{"compound": "Ca2SrN2(11-20) slab", "space_group": "P-3m1", "system": "9.8 Å film", "method": "HSE06", "mean distance to the nearest neighbour [Å]": 2.380, "distance between the film's outermost nuclei [Å]": 8.163, "shortest distance between two atoms [Å]": 2.269}
{"compound": "Ga3Co4Mg", "space_group": "R-3m", "system": "gallium-site indium (8-fold site), 1 in 12", "method": "MS-B86bl", "density of states within about 0.4 eV of the Fermi level [states/eV per atom]": 0.356}
{"compound": "Au3V2", "space_group": "P4/nmm", "system": "gold-site copper (site 2 of 3), 1 in 24", "method": "PBEsol", "remark": "not the ground state", "density of states within about 0.4 eV of the Fermi level [states/eV per atom]": 0.985, "spin polarisation near the Fermi level [%]": 31.84, "net spin moment of the cell [μB]": 15.17, "largest spin moment on one atom [μB]": 1.559}
{"compound": "LaSe2 (lanthanum diselenide)", "space_group": "P2_1/c", "system": "(001) surface plane, 16.8 Å film", "method": "r2SCAN", "surface energy [J/m2]": 0.74}
{"compound": "Si7C3", "space_group": "I-4m2", "system": "neutral silicon vacancy (site 3 of 4), 50-atom cell", "method": "GFN1-xTB (tight binding)", "density of states within about 0.4 eV of the Fermi level [states/eV per atom]": 0.047}
{"compound": "CaWO4 (calcium tungstate)", "space_group": "I4_1/a", "system": "tungsten-site rhodium, 25% Rh", "method": "PBEsol0", "net spin moment of the cell [μB]": 1}
{"compound": "Ga2Hf(100) slab", "space_group": "Cmmm", "system": "7.9 Å film", "method": "r2SCAN-L", "remark": "doubtful: it includes the strain energy of another functional's geometry", "surface energy [J/m2]": 1.51}
{"compound": "Cr12AlGaGe2", "space_group": "Fm-3", "method": "SevenNet-0 (machine-learned potential)", "energy of formation [eV/atom]": -0.23}